First-principles data

1. unsupported 6-cation-layer HfO$_2$ (001) slab cleaved from the monoclinic P21/c phase, pristine surfaces, 2D lattice optimized, areas of the initial as-cut cell: LDA on r2SCAN+rVV10 geometries (remark: not checked against measurements) E$_{surf}$ (mean of both faces) 1.76 J/m2, relative energy ΔE referenced to monoclinic P21/c bulk 481.8 meV per cation, absolute electrostatic potential energy difference between the vacuum regions on either side of the slab 0.00 eV
2. unsupported 6-cation-layer ZrO$_2$ (100) slab cleaved from the monoclinic P21/c phase, 1×2 surface cell, no adsorbates: HSE06 on r2SCAN+rVV10 geometries (remark: not checked against measurements) E$_{surf}$ (mean of both faces) 1.62 J/m2, relative energy ΔE referenced to monoclinic P21/c bulk 467.3 meV per cation, absolute electrostatic potential energy difference between the vacuum regions on either side of the slab 0.00 eV
3. substrate-free Hf$_{0.5}$Zr$_{0.5}$O$_2$ film 8 cation layers thick, cut parallel to the (112) plane of the tetragonal P42/nmc crystal, clean film at a biaxial strain of +3%, Hf planes alternating with Zr planes, indexed to a 3.6 × 3.6 × 5.2 Å bulk cell: HSE06 on r2SCAN+rVV10 geometries (remark: not checked against measurements; it may have no barrier to the lower form; only metastable) E$_{surf}$ (mean of both faces, relative to the equally strained crystal) 1.49 J/m2, E − E$_{bulk}$(monoclinic P21/c, unstrained) 620.3 meV per cation, absolute electrostatic potential energy difference between the vacuum regions on either side of the slab 0.00 eV